Computed values

Q: What does r²SCAN give for Ca2Tb3Si3 (Cmcm) (remark: 4f moments left out)?
A: The largest atomic moment is 0.09 μB, the magnetisation is 0.05 T, the size of the spin polarisation at Fermi level is 45 % and the lead of parallel spins over the best other order is 102.5 meV per magnetic atom.

Q: What does r²SCAN give for orthorhombic AgSc₃Ru₂Te₃ (silver scandium ruthenium telluride) (Imm2, orthorhombic)?
A: The bulk modulus is 102 GPa.

Q: What does r²SCAN give for monoclinic Ba₂BC₂N₂(CN) (Cm, monoclinic)?
A: The formation energy is -0.54 eV per atom.

Q: What does DD-r2SCANH with spin-orbit coupling give for orthorhombic GaTeBr (Pnnm, orthorhombic)?
A: The excess of the least direct gap over the band gap by DD-r2SCANH is 0.00 eV.

Q: What does HSE06 give for rhombohedral ZnInGaS₄ (zinc indium gallium sulfide) (R3m, rhombohedral)?
A: The calculated band gap is 0.89 eV.

Q: What does r²SCAN give for tetragonal FeMoO₄ (iron molybdenum oxide) (I4₁/a, tetragonal)?
A: The density is 5.49 g/cm³, the energy above competing phases is 112 meV/atom and the cohesive energy is 5.43 eV/atom.
Experiment gives FeMoO4 (β (MnMoO4 type, monoclinic), C2/m) a density of 4.368 g/cm³ (X-ray density).

Task: estimate the r2SCAN+rVV10 result for monoclinic ZrTiN₂Cl₂ (P2₁/m, monoclinic).
Answer: density 3.61 g/cm³, energy above competing phases 50 meV/atom and cohesive energy 5.84 eV/atom

Task: estimate the r²SCAN result for tetragonal Os₂CuSnSb₄ (osmium copper tin antimonide) (I4̄2m, tetragonal).
Answer: bulk modulus 71 GPa

Q: What does r2SCAN+U (U by linear response) give for rhombohedral Fe₂(SO₄)₃ (element: Fe)?
A: The band gap by r2SCAN+U, with its own U and no V is 3.56 eV.

Q: What does PBE give for ScAu2Al (Fm-3m)?
A: The formation energy is -0.71 eV per atom.

Q: What does r²SCAN give for BaLaPt7 (R-3m)?
A: The bulk modulus is 156 GPa.

Q: What does HSE06 give for LiTl2AuF6 (I4/mmm)?
A: The magnetic moment is 0.00 μB per atom.